Task: estimate the r²SCAN+rVV10 result for Rb2Nb3Cl9 (space group C2/m, monoclinic) (at 300 K).
Answer: κph ∥ a 0.54 W/m·K, κL along b 0.30 W/m·K and phonon thermal conductivity parallel to c 0.46 W/m·K

Q: What does r²SCAN give for SrAlO(BO3) (space group Pccn, orthorhombic)?
A: The average phonon frequency of the Sr atoms is 129 1/cm, the average phonon frequency of the Al atoms is 476 1/cm, the average phonon frequency of the B atoms is 918 1/cm and the average phonon frequency of the O atoms is 492 1/cm.

Task: estimate the r²SCAN+U result for NiMnCr2O6 (space group R3, rhombohedral).
Answer: one-dimensional rms displacement of Ni atoms at 0 K 0.038 Å, one-dimensional rms displacement of Mn atoms at 0 K 0.033 Å, one-dimensional rms displacement of Cr atoms at 0 K 0.035 Å and one-dimensional rms displacement of O atoms at 0 K 0.049 Å

Q: What does r²SCAN give for BaLu2O4 (space group Cmcm, orthorhombic) (at 600 K)?
A: The third-order anharmonic force in classically sampled thermal configurations as a percent of the harmonic force is 22, the percentage contribution of four-phonon processes to the scattering of heat-carrying phonons is 13 and the percentage of lattice thermal conductivity from wave-like tunnelling is 13.